{"formula": "rock-salt (B1) MgO in which 4 Mg are replaced by B and 2 Mg are removed, per 16 formula units", "case": "lowest-energy configuration found, zero stress, space group Cm, pseudocubic axes with a ≤ b ≤ c", "xc": "r2SCAN+rVV10", "remark": "not checked against measurements; the rock-salt cell is partly reconstructed; includes local shifts around the defects", "average Mg polar off-centering along a [Å]": 0.084, "average polar displacement of Mg along b [Å]": 0.126, "average Mg polar off-centering along c [Å]": 0.211, "P_ion (formal charges) [μC/cm²]": 64.9}